First-principles data

| compound | space group | case | theory | result | observed |
|---|---|---|---|---|---|
| In2BiSe4 | Imma | Sb substituting for Se (next to 1 Bi and 3 In), 1 in 16 | r²SCAN | lattice constant a 8.324 Å; lattice constant b 8.416 Å; lattice constant c 11.95 Å; mean distance from the doped site to its 4 nearest neighbours 2.875 Å; change in volume per atom 1.034 % | - |
| wurtz-stannite Cu$_{2}$ZnSiS$_{4}$ | - | substitutional As on the S site (site 1 of 3), substituted fraction x = 1/16 | r²SCAN | lattice constant a 7.285 Å; lattice constant b 6.466 Å; lattice constant c 6.154 Å; mean distance from the doped site to its 4 nearest neighbours 2.341 Å; change in volume per atom 1.139 % | - |
| MgZn$_{5}$S$_{3}$Se$_{3}$ | Cm | - | r²SCAN | lattice constant a 14.59 Å; lattice constant b 3.940 Å; lattice constant c 9.385 Å | - |
| Pb$_{3}$SnSe$_{3}$Te | P4mm | - | r²SCAN+rVV10 | lattice constant a 4.371 Å; lattice constant c 12.51 Å | - |
| Mn$_{2}$FeAl$_{3}$ | P4/mmm | - | GGA-PBEsol | lattice constant a 2.834 Å; lattice constant c 9.072 Å; density 5.623 g/cm³; mean distance to the nearest neighbour 2.486 Å; shortest distance between two atoms 2.430 Å | - |
| ZrCd | P4/nmm | - | r²SCAN | lattice constant a 3.113 Å; lattice constant c 9.008 Å; density 7.748 g/cm³; mean distance to the nearest neighbour 3.088 Å; shortest distance between two atoms 3.064 Å | a = 3.124, c = 8.75 Å (B11) |
| ilmenite-type ZnTiO$_{3}$ | R$\bar{3}$ | substitutional Ga on the Zn site, substituted fraction x = 1/8 | r²SCAN | lattice constant a 5.068 Å; lattice constant c 13.85 Å; mean distance from the doped site to its 6 nearest neighbours 2.024 Å; change in volume per atom -0.315 % | - |
| Pd$_{5}$Au$_{2}$Cu | Pbam | - | r²SCAN | lattice constant a 5.589 Å; lattice constant b 11.15 Å; lattice constant c 3.891 Å | - |
| Zn6SSe5 | R3 | Ga substituting for Zn (site 4 of 4), 1 in 24 | r²SCAN | lattice constant a 6.893 Å; lattice constant c 19.61 Å; mean distance from the doped site to its 4 nearest neighbours 2.553 Å; change in volume per atom 0.978 % | - |
| L12-ordered CrPt$_{3}$ | - | substitutional Ag on the Pt site, substituted fraction x = 1/24 | GGA-PBEsol | lattice constant a 3.867 Å; mean distance from the doped site to its 12 nearest neighbours 2.751 Å; change in volume per atom 0.371 % | - |
| Cd$_{2}$SnS$_{2}$Se | P3m1 | substitutional As on the Se site, substituted fraction x = 1/4 | r²SCAN | lattice constant a 3.977 Å; lattice constant c 9.783 Å; mean distance from the doped site to its 6 nearest neighbours 2.828 Å; change in volume per atom -1.144 % | - |
| Cs2MgPbP2 | P-4m2 | - | r²SCAN | lattice constant a 4.959 Å; lattice constant c 8.012 Å; density 4.714 g/cm³; mean distance to the nearest neighbour 3.142 Å; mean distance from P to its 4 nearest neighbours 2.815 Å | - |
| Cd$_{7}$HgSe$_{7}$Te | P3m1 | - | r²SCAN | lattice constant a 4.382 Å; lattice constant c 28.60 Å | - |
| Ir$_{2}$Al$_{8}$Ge | C2/m | - | r²SCAN | lattice constant a 6.928 Å; lattice constant b 14.25 Å; lattice constant c 4.702 Å; density 6.543 g/cm³; mean distance to the nearest neighbour 2.534 Å; β of the conventional cell 132.6 ° | - |
| InAlP$_{2}$ | I$\bar{4}$2d | substitutional Zn on the In site, substituted fraction x = 1/8 | r²SCAN | lattice constant a 5.644 Å; lattice constant c 11.32 Å; mean distance from the doped site to its 4 nearest neighbours 2.405 Å; change in volume per atom -1.429 % | - |
| Nb$_{2}$AlC MAX phase | P6$_{3}$/mmc | substitutional O on the C site, substituted fraction x = 1/8 | r²SCAN | lattice constant a 3.084 Å; lattice constant c 14.04 Å; mean distance from the doped site to its 6 nearest neighbours 2.231 Å; change in volume per atom -0.615 % | - |
| Mn$_{3}$Sn$_{2}$Se$_{2}$ | R$\bar{3}$m | substitutional As on the Sn site (12-fold site), substituted fraction x = 1/8 | GGA-PBEsol | lattice constant a 5.405 Å; lattice constant c 13.92 Å; mean distance from the doped site to its 12 nearest neighbours 2.932 Å; change in volume per atom -0.617 % | - |
| Pt$_{4}$SSe$_{7}$ | P3m1 | - | r²SCAN+D3(BJ) | lattice constant a 3.705 Å; lattice constant c 20.94 Å | - |
| MnAsS$_{4}$ | - | substitutional Sn on the As site in a sheet, substituted fraction x = 1/6 | r²SCAN | lattice constant a 3.424 Å; lattice constant b 5.981 Å; height between the outermost atoms 2.787 Å; mean distance from the doped site to its 6 nearest neighbours 2.536 Å; change in area per atom 1.270 % | - |
| In$_{2}$Ga$_{4}$P$_{5}$Sb | Cm | - | GGA-PBEsol | lattice constant a 13.30 Å; lattice constant b 4.022 Å; lattice constant c 11.41 Å | - |
| GdTe2 | P4/nmm | - | GGA-PBEsol | lattice constant a 4.385 Å; lattice constant c 8.850 Å; density 8.048 g/cm³; mean distance to the nearest neighbour 3.149 Å; shortest distance between two atoms 3.101 Å | - |
| KAgF4 | I4/mcm | O substituting for F, 12.5% O | HSE | lattice constant a 6.067 Å; lattice constant c 11.51 Å; mean distance from the doped site to its nearest neighbour 1.884 Å; change in volume per atom 1.785 % | - |
| Ba2IrAgN | P4/mmm | - | r²SCAN | lattice constant a 5.808 Å; lattice constant c 3.772 Å | - |
| In$_{4}$GaAs$_{3}$Sb$_{2}$ | R3m | substitutional Ge on the As site (site 3 of 3), substituted fraction x = 1/12 | r²SCAN | lattice constant a 4.369 Å; lattice constant c 54.35 Å; mean distance from the doped site to its 4 nearest neighbours 2.562 Å; change in volume per atom -0.251 % | - |